* Pt3Zn3Sn2 [Pmm2], -1% biaxial strain in the (010) plane: PET-MAD-S 1.6 (machine-learned potential) strain-induced change in total energy 1.107 meV atom⁻¹, direction-averaged in-plane stress σip (positive for tension) -1.002 GPa
* ordered Ga0.75Al0.25N [R-3m], +0.75% biaxial strain in the (0001) plane: GGA-PBE strain-induced change in total energy 1.505 meV atom⁻¹, direction-averaged in-plane stress σip (positive for tension) 4.164 GPa
* HfZr4CN4 [Imm2], +1.5% shear strain between [100] and [001]: PET-OMAD-S (machine-learned potential) strain-induced change in total energy 1.708 meV atom⁻¹, shear stress σs 3.081 GPa
* Ge3Si [C2/m], -0.8% biaxial strain in the (100) plane: PET-OMAD-S (machine-learned potential) strain-induced change in total energy 1.383 meV atom⁻¹, direction-averaged in-plane stress σip (positive for tension) -1.279 GPa
* tetradymite-type Sb2SeTe2, +3% uniaxial strain along [11-20], other dimensions held: DFT-LDA strain-induced change in total energy 6.954 meV atom⁻¹, σ_uniaxial (tensile > 0) 2.472 GPa
* AuCuSn2 [P-3m1], +1.5% uniaxial strain along [0001]: PET-OMAD-S (machine-learned potential) strain-induced change in total energy 1.599 meV atom⁻¹, σ_uniaxial (tensile > 0) 1.610 GPa
* Ba2VNbO6 [P4/mmm], -0.75% uniaxial strain along [001]: MACE-MPA-0 (machine-learned potential) strain-induced change in total energy 0.355 meV atom⁻¹, σ_uniaxial (tensile > 0) -1.058 GPa
* ordered Ba0.5Sr0.5ZrO3 [Amm2], -1.5% uniaxial strain along [010]: rigid-ion Morse (force field) (remark: doubtful) strain-induced change in total energy 2.380 meV atom⁻¹, σ_uniaxial (tensile > 0) -3.493 GPa
* ordered Cd0.2Hg0.4Zn0.4Te [Imm2], +1.5% uniaxial strain along [100]: Stillinger-Weber (force field) strain-induced change in total energy 1.187 meV atom⁻¹, σ_uniaxial (tensile > 0) 0.817 GPa
* ordered Sn0.25Si0.25Ge0.5 [Pmm2], -1% biaxial strain in the (010) plane: PET-OMAD-S (machine-learned potential) strain-induced change in total energy 1.953 meV atom⁻¹, direction-averaged in-plane stress σip (positive for tension) -1.239 GPa
* Hf2NbN3 [P-3m1], +1.5% uniaxial strain along [0001]: PET-OMAD-S (machine-learned potential) strain-induced change in total energy 2.273 meV atom⁻¹, σ_uniaxial (tensile > 0) 4.328 GPa
* ordered Sn0.5Si0.5O2 [Cc], +3.6% shear strain between [010] and [001]: GGA-PBE strain-induced change in total energy 1.102 meV atom⁻¹, shear stress σs 0.510 GPa